Calculated properties

When CuAl2-type Mo2B ((100) in-plane biaxial strain of +1.5%) is calculated with mBEEF, the electronic DOS in a window of about ±0.2 eV centered on the Fermi energy is 0.638 states/eV per atom.
We ran MS-B86bl on Li2SiTe3 (space group Imm2) and found that its CBM effective mass is 0.34 m0.